DFT-PBEsol predicts that the band of the scissor of GeH2 bonded to two Si (one mode per cell) at the reacting site before the step Cl* + H* → HCl(g) (with both atoms from the first of two neighbouring top atoms that aren't dimerised (SiH-Cl and GeH-H); each site atom also has an outer H) on otherwise H-terminated Si(001)-2×1 (cell area 2.4 nm²) (remark: not checked against measurements) has an absolute IR intensity A per cell (E-field perpendicular to the surface) of 12 km/mol.
rev-vdW-DF2 predicts that the band of the N-H stretch of NH2 bonded to Hf and Si (the lower in wavenumber of 2 such; one mode per cell) at the reacting site after the step N-H* + HfCl4 → N-HfCl3* + HCl on α-cristobalite SiO$_{2}$(101) at a coverage of 4.9 NH$_{2}$ nm⁻² (cell area 1.6 nm²) (remark: not checked against measurements; one of several forms of this termination; the product may have lower forms) has an absolute IR intensity A per cell (E-field perpendicular to the surface) of 0.2 km/mol.